At the r2SCAN level, Y$_{4}$Ni$_{3}$Al (Pmm2) shows a magnetic moment of 0.0 μ_B/atom.
At the PBEsol level, Sc3TaN4 (Cmmm) shows a magnetic moment of 0.0 μ_B/atom.
At the r2SCAN level, SnHgAg₂Te₄ (I4̄2m) shows a magnetic moment of 0.0 μ_B/atom.
According to r2SCAN, TiMo$_{3}$N$_{4}$ (Pm-3m) has a magnetic moment of 0.1 μ_B/atom.
According to r2SCAN, Ca$_{3}$AlN$_{3}$ (P6$_{3}$/m) has a magnetic moment of 0.0 μ_B/atom.
At the HSE06 level, Na$_{2}$HgGeTe$_{4}$ (I-42m) shows a magnetic moment of 0.0 μ_B/atom.
According to r2SCAN, Ag$_{2}$GeTeS$_{2}$ (Imm2) has a magnetic moment of 0.0 μ_B/atom.
At the r2SCAN+rVV10 level, CsCuScS3 (Cmcm) (remark: the magnetic order is undecided) shows a magnetic moment of 0.0 μ_B/atom.
At the r2SCAN+rVV10 level, BaGa$_{2}$As$_{2}$ (P2$_{1}$/c) shows a magnetic moment of 0.0 μ_B/atom.
At the r2SCAN level, In$_{4}$GeS$_{4}$ (Pa-3) shows a magnetic moment of 0.0 μ_B/atom.
At the r2SCAN level, LaTa$_{2}$Ir$_{2}$ (I4/mmm) shows a magnetic moment of 0.0 μ_B/atom.
At the r2SCAN level, L12 Ni$_{3}$Sn (Pm-3m) shows a magnetic moment of 0.0 μ_B/atom.
At the r2SCAN level, MgSbF5 (P21/c) shows a magnetic moment of 0.0 μ_B/atom.
According to optB86b-vdW, α-TiNBr (Pmmn) has a magnetic moment of 0.0 μ_B/atom.
At the r2SCAN level, Pd8InTe2 (C2/m) shows a magnetic moment of 0.0 μ_B/atom.
At the r2SCAN level, AcNi$_{2}$Sn$_{2}$ (Fddd) shows a magnetic moment of 0.0 μ_B/atom.
According to r2SCAN, Cu2InAlSeS3 (P1) has a magnetic moment of 0.0 μ_B/atom.
According to optB86b-vdW, TaWSe$_{4}$ (P-6m2) has a magnetic moment of 0.0 μ_B/atom.
According to r2SCAN, Pr$_{4}$Ni$_{3}$C$_{5}$ (C2/m) (remark: 4f moments left out) has a magnetic moment of 0.0 μ_B/atom.
At the r2SCAN level, quaternary Heusler TiFeCoAl shows a magnetic moment of 0.0 μ_B/atom.
At the r2SCAN level, VPd3 (Pm-3m) shows a magnetic moment of 0.0 μ_B/atom.
At the r2SCAN level, MgZn$_{2}$Te$_{3}$ (Cc) shows a magnetic moment of 0.0 μ_B/atom.
At the r2SCAN level, YNiIn$_{2}$ (Cmcm) shows a magnetic moment of 0.0 μ_B/atom.
At the vdW-DF-cx level, ordered MoTe$_{0.5}$Se$_{1.5}$ (P3m1) shows a magnetic moment of 0.0 μ_B/atom.